DFT results

An In atom (bonded to 5 O; 2.20 Å from the defect) at an O vacancy holding one H (charge -1; as H on metal; the missing O was bonded to 3 In; nearest metals In at 2.0 Å, In at 2.2 Å, In at 2.3 Å, Ga at 3.2 Å and Zn at 3.6 Å) in InGaZnO$_{4}$ (amorphous, low density, 4.75 g/cm³) was studied in r2SCAN meta-GGA (remark: not checked against measurements; a learned potential made the glass; it may ionize in a larger cell; metals trap two of the electrons, and in HSE06 such forms are almost never as stable as charge +1; without the cell's charged background, about 0.2 eV higher per unit of positive charge; with the core hole its sign may differ), where its initial-state In 1s binding-energy shift (relative to its element's mean in the defect-free film) equals 0.25 eV and its initial-state In 1s binding-energy shift (relative to the same atom without the defect) equals 0.00 eV.
Within optB88-vdW//r2SCAN+rVV10, an inhibitor layer of butanethiol (bound by BuSH + OH* → C4H9S* + H2O) on amorphous WO$_{3}$ with 4.1 OH/nm² (model of the native oxide on W) (simulation cell cross-section 1.46 nm²) (remark: r2SCAN+rVV10 missed its lab check on layers' densities and losses; one patch of a glass that a learned potential made; this layer may not form) is found to have a reaction energy per added molecule (from 0 to 0.7 per nm²) of -0.24 eV, a reaction energy per added molecule (from 0.7 to 1.4 per nm²) of -0.19 eV, a reaction energy per added molecule (from 1.4 to 2 per nm²) of -0.06 eV, a reaction energy per added molecule (from 2 to 2.7 per nm²) of 0.18 eV and a reaction energy per added molecule (from 2.7 to 3.4 per nm²) of 0.14 eV.